Calculated properties

Within derived from the RPA on formation and cohesion (on r²SCAN's orbitals), tetragonal Ni3P (space group I-4) is found to have a RPA formation energy of the compound per P atom of -1.43 eV.

Within derived from the RPA on formation and cohesion (on r²SCAN's orbitals), monoclinic MoP4 (space group C2/c) is found to have a RPA formation energy of the compound per P atom of -0.46 eV.